First-principles data

LN-type zinc metatitanate, F atom occupying an O lattice site, in the growth that favours it most | r²SCAN with HSE06 band edges (remark: further charges may be stable) | formation energy at the VBM for charge state +1: -3.02 eV | formation energy at the VBM for charge state 0: 0.75 eV
Br1 I1 O1 Pa1 (space group R3m, No. 160) | r²SCAN+rVV10 | magnetic moment: 0.25 Bohr magnetons per atom
Ba2 Bi1 In1 Se5 (space group Cmc21, No. 36), vacant In site, in the growth that favours it most | r²SCAN+rVV10 with HSE06 band edges (remark: further charges may be stable) | midgap formation energy: 1.25 eV
HfTeSe4 (space group P2/m) | r²SCAN+rVV10 | volume per atom: 26.8 Å^3/atom
Ga2TeSe4 (space group I4/m), As on Se's site, in the growth that favours it most | r²SCAN+rVV10 with HSE06 band edges | midgap formation energy: 0.93 eV
Hf3 O8 Zr1 (space group I-42m, No. 121) | r²SCAN with HSE06 band edges | Fermi-level limit for hole doping measured upward from the top of the valence band: 1.88 eV
Hf1 O6 V2 (001) surface (space group C2/m, No. 12), O-terminated, with V beneath, from the bulk band edges | HSE | electron affinity: 3.54 eV
chalcopyrite ZnSiAs2 (space group I-42d), C on As's site, in the growth that favours it most | r²SCAN with HSE06 band edges | midgap formation energy: 1.60 eV
Al2O3 (space group Pna21), O vacancy, site 4a at 0.02 0.17 0.14, in the growth that favours it most | r²SCAN with HSE06 band edges | formation energy at the VBM for charge state +2: -5.16 eV | formation energy at the VBM for charge state +1: -2.10 eV | formation energy at the VBM for charge state 0: 1.29 eV | formation energy at the VBM for charge state -1: 7.89 eV | formation energy at the VBM for charge state -2: 15.10 eV
B4 zinc(II) oxide, Cu atom occupying a Zn lattice site neighboring a N atom occupying an O lattice site | HSE | (3+/2+) CTL above the VBM: 0.56 eV | (3+/2+) CTL below the CBM: 1.97 eV | (2+/0) CTL above the VBM: 0.76 eV | (2+/0) CTL below the CBM: 1.77 eV | (0/1-) CTL above the VBM: 1.51 eV | (0/1-) CTL below the CBM: 1.02 eV
Ge1 Mo1 O4 (110) surface (space group I41md, No. 109), terminated by half a layer of O, with half a layer of O and GeMo beneath | r²SCAN | work function φ: 5.43 eV
C4 Nb3 Zr1 (0001) surface (space group R-3m, No. 166), terminated by half a layer of Nb, with C, Nb, C and Zr beneath | r²SCAN | tensile surface stress τ averaged over in-plane directions: 0.2 N/m